fourth intermediate in the aqueous cleavage of the Si-N bond of Si(NH2)3-NHSiF3 (a cluster model of silicon nitride) by water (helped by H3PO4), 3 further explicit waters, etchant at 1 mol/L, associative path; at this point: adduct
functional: ωB97M-V/SMD//B3LYP-D4
Wiberg index of the scissile Si–N bond to the leaving group: 0.42
partial charge on the central Si from IAO population analysis: 1.75 e
q_IAO(leaving N): -1.01 e
Wiberg bond index (WBI) for the new Si-O bond: 0.74

second intermediate in the aqueous cleavage of the Si-N bond of Si(OSiH3)2(NH2)-NHSiH3 (a cluster model of silicon oxynitride) by acid hydrolysis with H3O⁺, 3 further explicit waters, etchant at 1 mol/L, associative path; at this point: adduct
functional: ωB97M-V/SMD//B3LYP-D4
Wiberg index of the scissile Si–N bond to the leaving group: 0.79
partial charge on the central Si from IAO population analysis: 1.80 e
q_IAO(leaving N): -1.17 e

third intermediate in the aqueous cleavage of the Si-N bond of Si(NH2)2F-NH2 (a cluster model of silicon nitride) by H3PO4, 3 further explicit waters, etchant at 1 mol/L, associative path; at this point: adduct
functional: ωB97M-V/SMD//B3LYP-D4
Wiberg index of the scissile Si–N bond to the leaving group: 0.46
partial charge on the central Si from IAO population analysis: 1.81 e
q_IAO(leaving N): -0.75 e

first transition state in the aqueous cleavage of the Si-N bond of Si(NH2)2(OH)-NHSiH3 (a cluster model of silicon nitride) by water (helped by F⁻), 3 further explicit waters, etchant at 1 mol/L, associative path; at this point: Si-O forms
functional: ωB97M-V/SMD//B3LYP-D4
Wiberg index of the scissile Si–N bond to the leaving group: 0.75
partial charge on the central Si from IAO population analysis: 1.74 e
q_IAO(leaving N): -1.19 e
WBI of the forming Si–O bond: 0.17